{"compound": "AlN (P63mc) with Sn on 2.78% of the Al sites (1.3×10²¹ cm⁻³)", "system": "periodic array of neutral dopants, at the undoped r2SCAN lattice, no spin-orbit coupling", "method": "HSE06 on r2SCAN geometries", "remark": "not checked against measurements", "theoretical mean energy of the majority-spin impurity band in the gap (above the valence band edge) [eV]": 3.95, "theoretical bottom of the majority-spin impurity band in the gap (above the valence band edge) [eV]": 3.76, "theoretical top of the majority-spin impurity band in the gap (above the valence band edge) [eV]": 4.01, "filling of the majority-spin impurity band in the gap [%]": 100, "share on Sn of the majority-spin impurity band in the gap [%]": 33, "share on Sn's neighbors of the majority-spin impurity band in the gap [%]": 52}
{"compound": "Zn2SnO4 (P4122) with 25% of the Sn sites occupied by Mo (3.1×10²¹ cm⁻³)", "system": "non-SOC calculation, ordered array of neutral impurities, host at its undoped r2SCAN lattice constants", "method": "LAK on r2SCAN geometries", "remark": "not checked against measurements", "theoretical mean energy of the majority-spin impurity band in the gap (above the valence band edge) [eV]": 1.66, "theoretical bottom of the majority-spin impurity band in the gap (above the valence band edge) [eV]": 1.51, "theoretical top of the majority-spin impurity band in the gap (above the valence band edge) [eV]": 1.80, "filling of the majority-spin impurity band in the gap [%]": 100, "share on Mo of the majority-spin impurity band in the gap [%]": 72, "share on Mo's neighbors of the majority-spin impurity band in the gap [%]": 17}
{"compound": "F-43m SiGe containing 7.3×10²⁰ cm⁻³ of Mn_Ge defects (3.12% of Ge sites)", "system": "ordered alloy, periodic dopants in charge state q = 0, undoped lattice parameters from r2SCAN, w/o SOC", "method": "r2SCAN", "remark": "not checked against measurements; its carriers are neither clearly free nor bound; the valence band edge is ill-defined", "theoretical mean energy of the majority-spin impurity band in the gap (above the valence band edge) [eV]": 0.32, "theoretical bottom of the majority-spin impurity band in the gap (above the valence band edge) [eV]": 0.08, "theoretical top of the majority-spin impurity band in the gap (above the valence band edge) [eV]": 0.60, "filling of the majority-spin impurity band in the gap [%]": 5, "share on Mn of the majority-spin impurity band in the gap [%]": 24, "share on Mn's neighbors of the majority-spin impurity band in the gap [%]": 22}
{"compound": "1.4×10²¹ cm⁻³ Sn-doped InAlP2 (P-4m2 host, Al-site dopant fraction 12.5%)", "system": "ordered alloy, periodic dopants in charge state q = 0, undoped lattice parameters from r2SCAN, w/o SOC", "method": "LAK on r2SCAN geometries", "remark": "not checked against measurements", "theoretical mean energy of the majority-spin impurity band in the gap (above the valence band edge) [eV]": 2.05, "theoretical bottom of the majority-spin impurity band in the gap (above the valence band edge) [eV]": 1.78, "theoretical top of the majority-spin impurity band in the gap (above the valence band edge) [eV]": 2.16, "filling of the majority-spin impurity band in the gap [%]": 99, "share on Sn of the majority-spin impurity band in the gap [%]": 30, "share on Sn's neighbors of the majority-spin impurity band in the gap [%]": 47}